{"compound": "Ru₃Rh₃Ge₈", "space_group": "C2", "method": "DFT-PBEsol", "formation energy [eV/atom]": -0.43}
{"compound": "Pt₂CdBi", "space_group": "P6̄m2", "method": "DFT-r2SCAN", "formation energy [eV/atom]": -0.30}
{"compound": "Li₂TlBO₃", "space_group": "Pmmn", "method": "DFT-r2SCAN", "formation energy [eV/atom]": -2.00}
{"compound": "Hf₂AlGe₂", "space_group": "P3̄m1", "method": "DFT-r2SCAN", "formation energy [eV/atom]": -0.17}
{"compound": "LaRh₃Ga₂", "space_group": "P6/mmm", "method": "r2SCAN+rVV10", "formation energy [eV/atom]": -0.87}
{"compound": "cubic perovskite BaTiO₃", "measured": "BaTiO3 (P4mm): formation enthalpy -1647 kJ/mol (298 K)", "method": "r2SCAN+rVV10", "formation energy [eV/atom]": -3.48}
{"compound": "Zr₄PSBr₄", "space_group": "Pm", "method": "vdW-DF3-opt2", "formation energy [eV/atom]": -1.46}
{"compound": "PdSe2Br6", "space_group": "P-1", "method": "r2SCAN+rVV10", "formation energy [eV/atom]": -0.23}
{"compound": "MgNH", "space_group": "P4/nmm", "method": "DFT-r2SCAN", "formation energy [eV/atom]": -0.71}
{"compound": "TcIrPtBe", "space_group": "P4mm", "method": "DFT-r2SCAN", "formation energy [eV/atom]": -0.46}
{"compound": "Ba₂AgAu", "space_group": "Amm2", "method": "DFT-r2SCAN", "formation energy [eV/atom]": -0.52}
{"compound": "Na₃AsS₄", "space_group": "Pmn2₁", "method": "DFT-PBEsol", "formation energy [eV/atom]": -0.74}